Computed values

monoclinic ZrO₂, point defect Pt_{Zr}, charge -2
functional: r2SCAN meta-GGA
remark: such values missed their lab check, which had only other elements
initial-state Zr 3d BE shift vs. pristine bulk (one atom, 2.9 Å from defect center): -0.25 eV
initial-state Zr 3d BE shift vs. pristine bulk (one atom, 3.1 Å from defect center): -0.26 eV
initial-state ΔEB(Zr 3d) w.r.t. perfect crystal (avg. of 3 atoms at r = 3.6 Å from defect center, lower-valued of 2 site types at this r): -0.46 eV
initial-state Zr 3d core-level binding energy shift relative to the pristine crystal for an atom 3.6 Å from the defect center (higher value of 2 inequivalent site types at that distance): -0.31 eV
initial-state Zr 3d BE shift vs. pristine bulk (one atom, 4.1 Å from defect center): -0.64 eV
initial-state Zr 3d BE shift vs. pristine bulk (one atom, 4.2 Å from defect center): -0.49 eV

HfZrO4 [Pc], C on O's site next to F on O's site, polar orthorhombic phase, Hf and Zr in alternate (001) planes, charge +1, on the O site with 2 Zr at 2.04 to 2.16 Å and 1 Hf at 2.13 Å and the O site with 2 Hf at 2.04 to 2.13 Å and 1 Zr at 2.17 Å
functional: r2SCAN meta-GGA
remark: such values missed their lab check, which had only other elements
initial-state Zr 3d BE shift vs. pristine bulk (one atom, 1.8 Å from defect center): -0.48 eV
initial-state Zr 3d BE shift vs. pristine bulk (one atom, 2.5 Å from defect center): -0.47 eV
initial-state Hf 4f BE shift vs. pristine bulk (one atom, 2.7 Å from defect center): 0.33 eV
initial-state Hf 4f BE shift vs. pristine bulk (one atom, 2.9 Å from defect center): 0.42 eV
initial-state Hf 4f BE shift vs. pristine bulk (one atom, 3.5 Å from defect center): -0.05 eV
initial-state Hf 4f BE shift vs. pristine bulk (one atom, 3.7 Å from defect center): 0.02 eV

zircon (ZrSiO₄), point defect V_{Si}, charge -4
functional: r2SCAN meta-GGA
remark: such values missed their lab check, which had only other elements
Zr 3d binding-energy shift from the defect-free crystal in the initial-state approximation (average of 2 atoms 2.7 Å from the defect center): -1.88 eV
Zr 3d binding-energy shift from the defect-free crystal in the initial-state approximation (average of 4 atoms 3.5 Å from the defect center): -1.85 eV